{"formula": "YSc₄InN₆", "sg": "No. 12", "case": "+2.4% (001) biaxial strain", "xc": "LAK", "directional harmonic mean hole mass ⟨1/m_h*⟩⁻¹ [m₀]": 0.508}
{"formula": "tungsten(VI) oxide", "sg": "No. 129", "xc": "LDA", "remark": "doubtful", "directional harmonic mean hole mass ⟨1/m_h*⟩⁻¹ [m₀]": 1.655}